First-principles data

With HSE06, we obtain for NaZrNSe (space group #59) a calculated band gap of 2.04 eV. Calculations on In4As2Se3 (space group #44) with DD-RSH-CAM with spin-orbit coupling yield a calculated band gap of 1.12 eV.